Calculated properties

* non-crystalline InGaZnO4, O atom (bonded to 2 In and 1 Zn; to 2 In and 2 Zn without the defect; 2.75 Å from the defect) at an O vacancy holding one H (charge +1; as H on metal; the missing O was bonded to 1 In, 1 Ga and 2 Zn; nearest metals Ga at 1.9 Å, Zn at 2.3 Å, Zn at 2.4 Å, In at 2.5 Å and Zn at 3.2 Å): HSE06 on r2SCAN geometries (remark: such values missed their lab check; a learned potential made the glass) NQCC C_Q for ¹⁷O 5.07 MHz
* amorphous InGaO_x (In/Ga = 3/1), O atom (bonded to 3 In; 3.32 Å from the defect) at an O vacancy holding one H (charge +1; as H on metal; the missing O was bonded to 3 In and 1 Ga; nearest metals Ga at 1.7 Å, In at 2.2 Å, In at 2.5 Å, Ga at 3.3 Å and In at 3.4 Å): DFT (r2SCAN) (remark: such values missed their lab check; a learned potential made the glass) NQCC C_Q for ¹⁷O 5.63 MHz, η (EFG) 0.39
* non-crystalline In2O3, O atom (bonded to 4 In; 3.29 Å from the defect) at an O vacancy holding one H (charge +1; as H on metal; the missing O was bonded to 4 In; nearest metals In at 1.8 Å, In at 2.6 Å, In at 2.6 Å, In at 3.6 Å and In at 3.6 Å): DFT (r2SCAN) (remark: such values missed their lab check; a learned potential made the glass; includes a lasting rearrangement of the glass) NQCC C_Q for ¹⁷O 2.17 MHz, η (EFG) 0.77
* amorphous mixed oxide of indium, gallium and zinc in the atomic proportions 1:3:2, O atom (bonded to 2 Ga and 1 Zn; 3.65 Å from the defect) at interstitial H (charge -1; as H on metal; nearest metals Zn at 1.6 Å, Ga at 1.8 Å, Zn at 2.8 Å, Zn at 2.9 Å and Ga at 2.9 Å): LAK on r2SCAN geometries (remark: such values missed their lab check; a learned potential made the glass; usually not the lowest form at this charge) NQCC C_Q for ¹⁷O 5.22 MHz
* amorphous InZnO_x (In/Zn = 5/1), O atom (bonded to 3 In and 1 Zn at 2.03 to 2.22 Å), defect-free, quenched sample 1: LAK on r2SCAN geometries (remark: such values missed their lab check; a learned potential made the glass) NQCC C_Q for ¹⁷O 1.51 MHz
* amorphous In-Ga-Zn oxide (In:Ga:Zn = 2:1:1), O atom (bonded to 2 In, 1 Ga and 1 Zn; 2.91 Å from the defect) at interstitial H (charge -1; as H on metal; nearest metals Zn at 1.7 Å, Zn at 1.8 Å, In at 2.1 Å, In at 3.1 Å and In at 3.3 Å): HSE06 on r2SCAN geometries (remark: such values missed their lab check; a learned potential made the glass; usually not the lowest form at this charge) NQCC C_Q for ¹⁷O 2.45 MHz
* amorphous In-Ga-Zn oxide (In:Ga:Zn = 5:1:6), O atom (bonded to 1 In, 1 Ga and 1 Zn; 3.04 Å from the defect) at interstitial H (charge +1; as a hydroxyl; nearest metals Zn at 2.6 Å, In at 2.7 Å, In at 2.7 Å, In at 2.9 Å and Zn at 2.9 Å): HSE06 on r2SCAN geometries (remark: such values missed their lab check; a learned potential made the glass) NQCC C_Q for ¹⁷O 5.22 MHz
* amorphous mixed oxide of indium, gallium and zinc in the atomic proportions 2:2:1, O atom (bonded to 2 In and 1 Ga; 2.34 Å from the defect) at interstitial H (charge +1; as a hydroxyl; nearest metals In at 2.6 Å, In at 2.8 Å, In at 2.9 Å, In at 3.0 Å and Ga at 3.1 Å): HSE06 on r2SCAN geometries (remark: such values missed their lab check; a learned potential made the glass) NQCC C_Q for ¹⁷O 6.23 MHz
* amorphous InZnO_x (In/Zn = 1/1), O atom (bonded to 2 In and 1 Zn; 3.55 Å from the defect) at an O vacancy holding one H (charge +1; as H on metal; the missing O was bonded to 3 In and 1 Zn; nearest metals Zn at 2.0 Å, In at 2.2 Å, In at 2.2 Å, In at 2.7 Å and Zn at 3.3 Å): HSE06 on r2SCAN geometries (remark: such values missed their lab check; a learned potential made the glass; the sign means little, as η is near 1) NQCC C_Q for ¹⁷O 3.88 MHz
* non-crystalline Ga2O3, O atom (bonded to 3 Ga; 2.62 Å from the defect) at interstitial H (charge +1; as a hydroxyl; nearest metals Ga at 2.2 Å, Ga at 2.3 Å, Ga at 2.6 Å, Ga at 2.9 Å and Ga at 2.9 Å): HSE06 on r2SCAN geometries (remark: such values missed their lab check; a learned potential made the glass; includes a lasting rearrangement of the glass) NQCC C_Q for ¹⁷O 5.26 MHz
* amorphous mixed oxide of indium, gallium and zinc in the atomic proportions 4:1:1, O atom (neighbours Zn at 1.94 Å (which has 4 O), In at 2.09 Å (6 O), In at 2.11 Å (5 O); 2.63 Å from the defect) at interstitial H (charge -1; as H on metal; nearest metals In at 1.8 Å, In at 2.1 Å, Zn at 2.2 Å, Zn at 2.8 Å and Ga at 3.0 Å): LAK on r2SCAN geometries (remark: such values missed their lab check; a learned potential made the glass; the structure isn't a minimum in HSE06; usually not the lowest form at this charge) NQCC C_Q for ¹⁷O 3.56 MHz, η (EFG) 0.66
* amorphous mixed oxide of indium, gallium and zinc in the atomic proportions 2:1:2, O atom (bonded to 2 In and 2 Zn; 2.51 Å from the defect) at interstitial H (charge -1; as H on metal; nearest metals Zn at 1.6 Å, In at 2.0 Å, Zn at 2.8 Å, Zn at 3.5 Å and Zn at 3.6 Å): HSE06 on r2SCAN geometries (remark: such values missed their lab check; a learned potential made the glass; usually not the lowest form at this charge; the sign means little, as η is near 1) NQCC C_Q for ¹⁷O -1.98 MHz